## Hf5S3Se5Te2 (P3m1), neutral Se interstitial, 45-atom cell, from the pure elements
r2SCAN+rVV10 results
formation energy: 1.72 eV

## ZrTeS4, neutral zirconium-on-tellurium antisite (ZrTe) in a sheet, 36-atom simulation cell, with respect to the elemental phases
SevenNet-l3i5 (machine-learned potential) results
formation energy: -4.72 eV

## hexagonal Fe6Al2B (#189), neutral iron-on-aluminum antisite (FeAl), 27-atom simulation cell, with respect to the elemental phases
MACE-MPA-0 (machine-learned potential) results
formation energy: 0.98 eV

## monoclinic HfZrS2Se2 (#11), neutral selenium-on-hafnium antisite (SeHf), 24-atom simulation cell, with respect to the elemental phases
rVV10 results
formation energy: 5.08 eV

## orthorhombic Sc5Ga2Si (#69), neutral gallium-on-silicon antisite (GaSi), 32-atom simulation cell, with respect to the elemental phases
r2SCAN+D3(BJ)-ATM results
formation energy: 0.33 eV

## tetragonal Pt12Pd3Ga (#123), neutral palladium-on-platinum antisite (PdPt) (site 4 of 5), 32-atom simulation cell, with respect to the elemental phases
r²SCAN results
formation energy: -0.04 eV

## Hf3Ti2W3C4 (P3m1), neutral Ti-on-W antisite (site 1 of 3), 48-atom cell, from the pure elements
SG4 results
remark: doubtful: it includes the strain energy of another functional's geometry
formation energy: -2.14 eV

## tetragonal MgPt12Ga3 (#123), neutral vacant gallium site (VGa) (site 1 of 2), 32-atom simulation cell, with respect to the elemental phases
r2SCAN+SOC results
remark: doubtful: it includes the strain energy of another functional's geometry
formation energy: 2.59 eV

## tetragonal Pt6CuIn (#123), neutral vacant platinum site (VPt) (next to 4 Cu and 8 Pt), 32-atom simulation cell, with respect to the elemental phases
optB88-vdW results
remark: doubtful: it includes the strain energy of another functional's geometry
formation energy: 1.24 eV

## tetragonal Mg2Sc2Au2AgZn (#115), neutral scandium-on-silver antisite (ScAg), 32-atom simulation cell, with respect to the elemental phases
PBEsol results
formation energy: 0.94 eV

## Ca2Pd4InSb3 (P-4m2), neutral In-on-Pd antisite (site 3 of 3), 30-atom cell, from the pure elements
HSE06 results
remark: doubtful: it includes the strain energy of another functional's geometry
formation energy: 1.66 eV

## Pb2CdSe2Te (Immm), neutral Se-on-Cd antisite, 30-atom cell, from the pure elements
PBEsol results
formation energy: 1.59 eV

## tetragonal Au9AgIn2 (#123), neutral vacant gold site (VAu) (site 3 of 4), 24-atom simulation cell, with respect to the elemental phases
PBEsol results
formation energy: 0.40 eV

## tetragonal Rh2ZnIn2 (#127), neutral zinc-on-indium antisite (ZnIn), 30-atom simulation cell, with respect to the elemental phases
PET-OMAD-S (machine-learned potential) results
formation energy: 0.28 eV

## rhombohedral ordered Hf0.5Ti0.5N (#166), neutral titanium-on-hafnium antisite (TiHf), 28-atom simulation cell, with respect to the elemental phases
HSE06 results
remark: doubtful: it includes the strain energy of another functional's geometry
formation energy: -0.09 eV

## monoclinic Al5As3Se3 (#6), neutral arsenic interstitial (As(i)), 33-atom simulation cell, with respect to the elemental phases
WC results
remark: doubtful: it includes the strain energy of another functional's geometry
formation energy: 1.88 eV

## triclinic Pb3CdSn3Te7 (#1), neutral tellurium-on-lead antisite (TePb) (site 2 of 3), 28-atom simulation cell, with respect to the elemental phases
PET-OMat-S (machine-learned potential) results
formation energy: 1.30 eV

## cubic Ta2WRu (#225), neutral ruthenium-on-tungsten antisite (RuW), 32-atom simulation cell, with respect to the elemental phases
r²SCAN results
formation energy: -0.43 eV

## triclinic MgCu3Zn9 (#2), neutral vacant copper site (VCu) (next to 10 Zn), 26-atom simulation cell, with respect to the elemental phases
PET-OMat-S (machine-learned potential) results
formation energy: 0.49 eV

## monoclinic ordered Mg0.875Zn0.125O (#8), neutral vacant oxygen site (VO) (site 7 of 8), 32-atom simulation cell, with respect to the elemental phases
PBEsol results
formation energy: 6.11 eV

## cubic CuF3 (#204), neutral copper interstitial (Cu(i)), supercell size: 32 atoms, chemical potential limit: F-rich
TM results
remark: doubtful: it includes the strain energy of another functional's geometry
formation energy: 2.59 eV

## tetragonal Ir2Zn2Ga (#127), neutral iridium-on-gallium antisite (IrGa), 30-atom simulation cell, with respect to the elemental phases
PBEsol results
formation energy: 2.23 eV

## Ti4CuBi2 (C2/c), neutral Bi vacancy, 28-atom cell, from the pure elements
HSE06 results
remark: doubtful: it includes the strain energy of another functional's geometry
formation energy: 3.24 eV

## tetragonal Ni2AuGa (#123), neutral gold-on-nickel antisite (AuNi), 32-atom simulation cell, with respect to the elemental phases
WC results
remark: doubtful: it includes the strain energy of another functional's geometry
formation energy: 0.57 eV

## trigonal Ti3WAl2C2 (#156), neutral aluminum-on-carbon antisite (AlC) (next to 6 Ti), 32-atom simulation cell, with respect to the elemental phases
HSE06 results
remark: doubtful: it includes the strain energy of another functional's geometry
formation energy: 6.80 eV

## NbMoSn2S8 (Pmm2), neutral Nb-on-Sn antisite (site 2 of 2), 24-atom cell, from the pure elements
rev-vdW-DF2 results
remark: doubtful: it includes the strain energy of another functional's geometry
formation energy: -2.99 eV

## YSc5InN7 (Cm), neutral N vacancy (site 6 of 7), 28-atom cell, from the pure elements
r²SCAN results
formation energy: 2.57 eV

## trigonal Hf2ZrTiS8 (#156), neutral vacant sulfur site (VS) (site 2 of 8), 36-atom simulation cell, with respect to the elemental phases
r2SCAN+D3(BJ) results
formation energy: 4.51 eV

## ZrTi3C2Se2 (P3m1), neutral Se-on-Ti antisite (site 1 of 3), 32-atom cell, from the pure elements
r²SCAN results
formation energy: 6.04 eV

## cubic ScHfMo4 (#216), neutral hafnium-on-scandium antisite (HfSc), 24-atom simulation cell, with respect to the elemental phases
r2SCAN+D3(BJ)-ATM+SOC results
formation energy: -0.56 eV

## hexagonal BaRh6Ge4 (#187), neutral boron interstitial (B(i)), 33-atom simulation cell, with respect to the elemental phases
r2SCAN+SOC results
remark: doubtful: it includes the strain energy of another functional's geometry
formation energy: 0.80 eV

## monoclinic Zr2S3 (#12), neutral vacant zirconium site (VZr) (site 1 of 3), supercell size: 30 atoms, chemical potential limit: S-rich
r2SCAN+D3(BJ)-ATM results
formation energy: -1.75 eV